Simulation summary

Formula & Space group & Method & Result \\
\hline
monoclinic Hf2Zr2C3 & #15 & r²SCAN & surface energy of the most stable facet and termination 1.95 J/m^2; work function of the most stable termination of the lowest-energy surface 3.42 eV \\
Ca2CuSi3 & Fmmm & r²SCAN & surface energy of the most stable facet and termination 0.92 J/m^2 \\